β-Si3N4, Si-vacancy pair (SiN–VN), charge -1, spin 1/2, on the N site with 3 Si at a mean 1.74 Å and the N site with 3 Si at a mean 1.74 Å, about C1 symmetry, nucleus: N with 3 Si at 1.71 to 1.76 Å, 1.76 Å from the atom with the most spin by PBEsol on HSE06 geometries (remark: this charge is never the stable one) → ¹⁴N Fermi contact hyperfine constant 5.70 MHz, axial part b of the ¹⁴N hyperfine interaction (A∥ = a_iso + 2b) 1.11 MHz, ¹⁴N nuclear quadrupole coupling constant -2.35 MHz, atomic spin population (Voronoi partitioning) 0.024 electrons